DFT results

A Hf substitutional on Ti (Hf_Ti) (site 1 of 3) in Ga₂Ti₅N₃ [No. 166] (x_Hf = 20%) was studied in HSEsol, where its density of states N(E) averaged over approximately E_F ± 0.4 eV equals 0.340 states/eV per atom.
ordered Hf₀.₇₅Ti₀.₂₅Te₂ [No. 166] was studied in rev-vdW-DF2, where its density of states N(E) averaged over approximately E_F ± 0.4 eV equals 0.324 states/eV per atom, its polycrystalline shear modulus in the Voigt-Reuss-Hill approximation equals 14.59 GPa, its VRH Young's modulus equals 37.48 GPa, its elastic stiffness constant C11 equals 77.93 GPa, its elastic stiffness constant C12 equals 18.83 GPa and its elastic stiffness constant C13 equals 12.11 GPa.
Within DFT-HSE06, a neutral vacancy on the Hf sublattice (V_Hf) (site 2 of 3) in Hf₂Se₃ [No. 163] (supercell of 40 atoms) is found to have a density of states N(E) averaged over approximately E_F ± 0.4 eV of 0.297 states/eV per atom.
Pb substituting for Ga in Mg14InGa [P4/mmm] (1 in 4) was studied in DFT-PBEsol (remark: doubtful), where its density of states N(E) averaged over approximately E_F ± 0.4 eV equals 0.390 states/eV per atom.
Within rSCAN, In3Au [Fm-3m] is found to have a density of states N(E) averaged over approximately E_F ± 0.4 eV of 0.406 states/eV per atom.
Zr substituting for Ta (4-fold site) in Ta10Ge5Si [F222] (1 in 20) was studied in DFT-PBEsol, where its density of states N(E) averaged over approximately E_F ± 0.4 eV equals 0.346 states/eV per atom.
ordered Zr₀.₂Ti₀.₈Fe [No. 123] was studied in r2SCAN+rVV10, where its density of states N(E) averaged over approximately E_F ± 0.4 eV equals 0.382 states/eV per atom.
Within DFT-PBEsol, a Rb substitutional on Ba (Rb_Ba) in Cu₂YBaGe₂ [No. 164] (site fraction 1/4) is found to have a density of states N(E) averaged over approximately E_F ± 0.4 eV of 0.406 states/eV per atom.